DFT results

At the r2SCAN level, Ca5Al2Sb (I4/mcm) shows a site moments (Al) of 0.07 μB and a site moments (Sb) of 0.06 μB.